{"formula": "hydroxylated (111) surface of bixbyite-type In2O3 with a bridging OH coverage of 3.4 nm⁻²", "case": "surface In atom (bonded to 5 O, and to N of the adsorbate; 1.6 Å below the adsorbate-free surface's top heavy atom) beside the adsorbed product of the step O-H* + SiH(NMe2)3 → O-SiH(NMe2)2* + HNMe2, 0.56 nm⁻² coverage", "xc": "HSE06 ΔSCF on r²SCAN+rVV10 geometries", "remark": "its lab check passed, but had no case like this; the product may have lower forms", "E_B(In 3d5/2) − E_B(substrate In 3d5/2) [eV]": 0.27}
{"formula": "wurtzite-type Al0.75Y0.25N(0001) capacitor with N-terminated HfN(111) electrodes at zero bias", "case": "film thickness 8 cation planes, less abundant cation ordered in zigzag chains, rock-salt-structured HfN strained in-plane to match the film, atomically sharp interfaces, single-domain state", "xc": "RPBE on r²SCAN+rVV10 geometries", "remark": "the same calculation in HSE06 missed its lab check; an electrode reconstructed", "electron barrier height for polarization directed away from the interface [eV]": 2.18, "n-type Schottky barrier with polarisation pointing towards the interface [eV]": 1.44, "hole Schottky barrier height with polarization pointing away from the interface [eV]": 0.71, "Schottky barrier for holes Φ_Bp (P toward the contact) [eV]": 1.46}
{"formula": "beta-trisilicon tetranitride", "case": "Tc dopant on a Si site (Tc_Si), charge 0, spin 1/2, about Cs symmetry, nucleus: N with 2 Si at 1.70 to 1.72 Å and 1 Tc at 1.87 Å, 1.87 Å from the atom with the most spin", "xc": "DD-PBE0 on HSE06 geometries", "a_iso(¹⁴N) [MHz]": -2.82, "nitrogen-14 anisotropic hyperfine parameter (A∥ − a)/2 [MHz]": -0.47, "¹⁴N NQCC [MHz]": 0.80, "∫(ρ↑ − ρ↓) dV over the atom's Voronoi cell [electrons]": 0.001}
{"formula": "Rh(C2H4)2(2,4-pentanedionate) adsorbed on Rh(211) with a precoverage of 7.3 CO per nm²", "case": "1.78 nm² cell, acac: acetylacetonate", "xc": "rev-vdW-DF2", "q_ads (Bader) [e]": 0.42, "change in work function due to adsorption [eV]": -1.32, "top harmonic vibrational frequency of the adsorbed species [cm⁻¹]": 3151}